Computed values

Task: estimate the DFT (PBEsol) result for TaZr [Cmmm].
Answer: compression modulus 142 GPa

Q: What does DFT (PBEsol) give for Cu2ThH2 [P6/mmm]?
A: The compression modulus is 128 GPa.